DFT results

Compound & Space group & Theory & Volume per atom [Å^3/atom] \\
\hline
orthorhombic In5 Ir1 La1 Pt1 & Imm2 & r2SCAN & 23 \\
CaLa2Pd4Al3 & P-4m2 & r2SCAN & 21 \\
monoclinic P3 S2 Sc6 Se1 & C2/m & r2SCAN & 19 \\
GdMnSbO6 & P312 & r²SCAN+U & 12 \\
trigonal Bi2 S6 Sr5 Te2 & P-3m1 & r²SCAN+rVV10 & 29 \\
orthorhombic Co1 Fe1 Rb2 S4 & Fddd & r²SCAN+rVV10 & 26 \\
monoclinic Au2 In2 S1 Se3 & C2 & r²SCAN+rVV10 & 26 \\
trigonal Ba1 Cd1 F6 Ni1 & P-31c & r²SCAN+U & 17 \\
orthorhombic Ag2 Ga1 Sr1 Zn1 & Imm2 & r2SCAN & 22 \\
monoclinic Au1 Ni1 Y2 & P2$_{1}$/m & r2SCAN & 22 \\
MgFeGe & P4/nmm & r2SCAN & 16 \\
orthorhombic La1 Mo1 O4 & Cmcm & r²SCAN+U & 15 \\
GaRhMoO6 & P42nm & r2SCAN & 11 \\
LaCu9Zn2 & I41/amd & r2SCAN & 14 \\
monoclinic Bi2 Li3 S6 Tb1 & C2/m & r2SCAN & 21 \\
monoclinic Cd2 Rb2 S1 Te2 & C2/m & r²SCAN+rVV10 & 34 \\